crystal & system & theory & remark & oxygen-17 quadrupolar coupling C_Q [MHz] & asymmetry η$_{Q}$ of the quadrupole coupling tensor \\
\hline
amorphous InGaZnO4 & O atom (bonded to 1 In, 1 Ga and 2 Zn; 3.38 Å from the defect) at an O vacancy (charge +2; the missing O was bonded to 2 In, 1 Ga and 1 Zn; nearest metals In at 2.3 Å, Zn at 2.4 Å, In at 2.5 Å, Ga at 2.8 Å and Zn at 3.3 Å) & r2SCAN & such values missed their lab check; a learned potential made the glass & 2.97 & 0.87 \\